DFT results

Compound & Symmetry & Theory & net magnetization [μB per atom] \\
\hline
beta-magnesium molybdate & - & r²SCAN+rVV10 & 0.00 \\
triclinic Tc5ZnGa3Si6 & #1 & r2SCAN & 0.00 \\
Na$_6$OSe$_2$ & I4/mmm & HSE06+D3 & 0.00 \\
Pb$_7$Ca$_2$F$_{18}$ & P4$_2$/mnm & PBEsol & 0.00 \\
NbBr$_2$Cl$_3$ & C2/m & r²SCAN+rVV10 & 0.00 \\
HgAsO$_3$ & P$\bar{3}$1m & HSE06+D3 & 0.00 \\
CuLa$_3$Ge$_2$ & Pnma & r2SCAN & 0.31 \\
Na3Sb(AsF6)2F6 & P-3 & r2SCAN & 0.00 \\
OsAg$_{13}$O$_6$ & Fm$\bar{3}$c & r2SCAN & 0.03 \\
CaNbPt & F-43m & r2SCAN & 0.00 \\
Mg$_2$Rb$_3$H$_7$ & I4/mmm & r²SCAN+rVV10 & 0.00 \\
ordered MnGa$_{0.5}$Al$_{0.5}$ & I4/mmm & r2SCAN & 0.00 \\